Formula  Symmetry  Theory  Result
V₄InC₂S  P6̄m2  r²SCAN  real part of the dielectric function at 633 nm 1.8; imaginary relative permittivity (2nk) at 633 nm 19
La₈Ag₂Ga  C2/m  r²SCAN  interband contribution to ε_2 at 0.5 eV 87; interband contribution to ε_2 at 0.75 eV 67; interband contribution to ε_2 at 1 eV 50; interband contribution to ε_2 at 1.25 eV 40; interband contribution to ε_2 at 1.5 eV 32; interband contribution to ε_2 at 2 eV 21
Sc₃AuN  Pm3̄m  r²SCAN  calculated E_gap 0.00 eV
cubic SrVO₃  -  r²SCAN+U  average QTAIM charge of Sr 1.63 e; average QTAIM charge of V 2.19 e; average QTAIM charge of O -1.27 e